According to DFT-PBEsol, InBPSb [R3m] has a lowest optical phonon frequency at Γ (imaginary shown as negative) of 62.74 cm^-1. According to SevenNet-0 (machine-learned potential), Pb2RuGeO6 [I4/m] has a lowest optical phonon frequency at Γ (imaginary shown as negative) of -71.36 cm^-1. At the DFT-PBEsol level, CsCl-type TaMo (strained +1.8% in shear between [001] and [110]) shows a lowest optical phonon frequency at Γ (imaginary shown as negative) of 227.2 cm^-1. At the rigid-ion Morse (force field) level, Sr3ZrTi2O9 [P4/mmm] shows a lowest optical phonon frequency at Γ (imaginary shown as negative) of 87.74 cm^-1.